According to LDA, HfZrV2Si4 (Pm) (on the lattice of HfZrTi2Si4) has a density of states within about 0.2 eV of the Fermi level of 0.655 states/eV per atom.
At the PBEsol level, BaCu2PAs (I4mm, #107) shows a density of states within about 0.2 eV of the Fermi level of 0.469 states/eV per atom.
According to PBE, Ti2PdNiSi4 (Pm) (+3.6% uniaxial strain along [001], other dimensions held) has a density of states within about 0.2 eV of the Fermi level of 0.498 states/eV per atom.
At the PBEsol level, PdPt2NiSi4 (Pm) (+4.5% shear strain between [001] and [100]) shows a density of states within about 0.2 eV of the Fermi level of 0.269 states/eV per atom, an energy relative to the unstrained cell of 9.946 meV/atom and a shear stress of 5.048 GPa.
According to PBEsol, B2 PdAl (at p = 10 GPa) has a density of states within about 0.2 eV of the Fermi level of 0.310 states/eV per atom and a mean Fermi velocity of 9.872 10⁵ m/s.
According to LDA, fcc tin (under uniaxial strain of +1.2% in the [111] direction) has a density of states within about 0.2 eV of the Fermi level of 0.509 states/eV per atom and a mean Fermi velocity of 15.70 10⁵ m/s.
At the r²SCAN level, HfZrN (Cmmm, #65) shows a density of states within about 0.2 eV of the Fermi level of 0.413 states/eV per atom.
According to PBEsol, BaVSe3 (P63/mmc) (spins ferromagnetic) has a density of states within about 0.2 eV of the Fermi level of 0.840 states/eV per atom, a spin polarisation near the Fermi level of 70.15 % and a largest spin moment on one atom of 0.949 μB.